When an O atom (bonded to 4 In at 2.13 to 2.30 Å) in amorphous In-Ga-Zn-O (In:Ga:Zn = 3:2:1) (defect-free, quenched sample 3) is calculated with r²SCAN (remark: such values missed their lab check; a learned potential made the glass), the ¹⁷O quadrupolar coupling constant C_Q is -1.55 MHz and the asymmetry parameter of the nuclear quadrupole interaction is 0.87.
When an O atom (bonded to 3 In; 3.39 Å from the defect) at interstitial H (charge -1; as a hydroxyl; nearest metals Ga at 2.3 Å, Ga at 2.6 Å, In at 2.6 Å, Ga at 2.7 Å and In at 2.7 Å) in amorphous In-Ga oxide (In:Ga = 1:1) is calculated with HSE06 on r2SCAN geometries (remark: such values missed their lab check; a learned potential made the glass; metals trap two of the electrons, and in HSE06 such forms are almost never as stable as charge +1; includes a lasting rearrangement of the glass), the ¹⁷O quadrupolar coupling constant C_Q is 5.09 MHz.
We ran HSE on a B substitutional on In adjacent to H at an interstitial site in indium monophosphide (InP) (charge 0, spin 1/2, about C3v symmetry, nucleus: P with 4 In at 2.55 to 2.56 Å, 4.02 Å from the atom with the most spin, mean of 3 alike) (remark: this charge is never the stable one) and found that its spin density integrated over the atom's Voronoi cell is 0.024 electrons, its spin-up minus spin-down s occupation in the atom's PAW sphere is 0.002 electrons and its p-projected spin magnetization within the atom's PAW sphere is 0.012 electrons.
When the removal of one surface atom as GeH2(g) on Ge(100) 2×1 with both atoms of every dimer bearing one H, after 1.6 HCl per nm² have adsorbed (1.28 nm² cell) is calculated with HSE06//r2SCAN+rVV10 (remark: not checked against measurements; a rebuilt layer, which a real surface needn't reach; an upper bound), the removal energy of the most easily removed site found, with surface species providing any ligands is 3.69 eV.
We ran r2SCAN ΔSCF on r2SCAN+rVV10 geometries on an F atom (bonded to Pt of the surface) of the adsorbed product of the step WF6 → WF5* + F* on pristine Pt(111) (coverage 0.94 per nm²) (remark: its lab check passed, but had no case like this; the program warned about the relaxation's electronic state; the product may have lower forms) and found that its binding energy of the F 1s photoemission line (zero at the Fermi level, calibrated using one measured line) is 681.28 eV.
When the recoil ejection of Ru from the surface of initially clean Ru(0001) with 5.3 O atoms added per nm² (kick along the outward normal to the Ru atom, which has 9 Ru-Ru and 2 Ru-O bonds to the surface and lies 1.21 Å below the highest atom, 0.76 nm² cell at 0 K) is calculated with PBEsol on r2SCAN geometries (remark: the same calculation in r2SCAN missed its lab check on differences between elements' cohesive energies), the unrelaxed removal energy of neutral Ru (all atoms fixed) is 10.41 eV.
When W on Hf's site next to a vacancy of O in HfZrO4 (space group Pc) (polar orthorhombic phase, Hf and Zr in alternate (001) planes, charge +3, spin 1/2, on the O site with 2 Hf and 2 Zr at a mean 2.19 Å, about C1 symmetry, nucleus: O with 1 W at 2.07 Å, 1 Hf at 2.23 Å and 2 Zr at 2.26 to 2.52 Å, 2.07 Å from the atom with the most spin) is calculated with PBEsol on HSE06 geometries, the isotropic ¹⁷O HFCC is -1.75 MHz, the anisotropic ¹⁷O hyperfine coupling constant b (A∥ = a + 2b) is -7.12 MHz, the ¹⁷O quadrupolar coupling constant CQ is 1.15 MHz and the spin density integrated over the atom's Voronoi cell is 0.065 electrons.
When an O atom (bonded to 3 Ga; 2.73 Å from the defect) at an O vacancy with one H 3.1 Å away (charge -1; as H on metal; the missing O was bonded to 3 Ga; the metals nearest to the vacant site are Ga at 1.6 Å, Ga at 2.3 Å, Ga at 2.6 Å, Ga at 3.0 Å and Zn at 3.2 Å) in amorphous In-Ga-Zn-O (In:Ga:Zn = 1:4:1) is calculated with r²SCAN (remark: such values missed their lab check; a learned potential made the glass; it may ionize in a larger cell; metals trap two of the electrons, and in HSE06 such forms are almost never as stable as charge +1; includes a lasting rearrangement of the glass), the ¹⁷O quadrupolar coupling constant C_Q is 5.61 MHz and the asymmetry parameter of the nuclear quadrupole interaction is 0.78.
We ran GGA-PBEsol on H at the Σ3 (111)[1-10] symmetric tilt grain boundary in bcc Ta (one solute atom per 0.76 nm²) (remark: only its sign in r2SCAN was checked against measurements) and found that its free-surface minus interface segregation energy per solute atom (Rice-Wang, negative = embrittling), with the most stable site on either fracture surface is -0.38 eV.
We ran r2SCAN+rVV10//rev-vdW-DF2 on AlH(CH3)2Cl(a) → AlH(CH3)2(a) + Cl(a) on RuAl(110)-Al/Ru (remark: the same calculation in rev-vdW-DF2 missed its lab check; the saddle is mainly another motion than the bond's breaking; the slab's lower magnetic state isn't used; further bonds break past the saddle) and found that its forward barrier Ea,fwd, referenced to the adsorbed reactant is 0.01 eV.
When an Al substitutional on In adjacent to a Mo substitutional on In in c-indium sesquioxide (in its lowest form at each charge) is calculated with HSE (remark: not checked against measurements), the formation enthalpy change ΔHf of the defect (q = +3, EF = E_VBM) at -1.5% hydrostatic volumetric strain is -159 meV, the formation enthalpy change ΔHf of the defect (q = +3, EF = E_VBM) at +1.5% hydrostatic volumetric strain is 138 meV, the E_f(ε) − E_f(0) for charge state q = +3 with EF at the VBM, biaxial strain ε = -2% in the (001) plane, most favorable orientation is -161 meV, the E_f(ε) − E_f(0) for charge state q = +3 with EF at the VBM, biaxial strain ε = +2% in the (001) plane, most favorable orientation is 211 meV, the E_form(ε = -1%) − E_form(ε = 0), uniaxial σ ∥ [110], q = +3, EF = EV, lowest-energy orientation is -60 meV and the E_form(ε = +1%) − E_form(ε = 0), uniaxial σ ∥ [110], q = +3, EF = EV, lowest-energy orientation is 12 meV.
We ran HSE on a Sc substitutional on Hf in zircon-type hafnium(IV) silicate (charge +1, spin 1, about C1 symmetry, nucleus: Sc with 8 O at 2.05 to 2.77 Å, part of the defect, 2.29 Å from the atom with the most spin) (remark: transition-metal guests' couplings missed their lab check; a lower, rearranged state exists) and found that its smallest-magnitude principal value of the ⁴⁵Sc hyperfine tensor is -7.13 MHz, its eigenvalue of the hyperfine matrix A(⁴⁵Sc) with the middle absolute value is -7.71 MHz, its largest-magnitude principal value of the ⁴⁵Sc hyperfine tensor is -8.58 MHz and its core-polarization contribution to the ⁴⁵Sc isotropic hyperfine coupling constant is 0.50 MHz.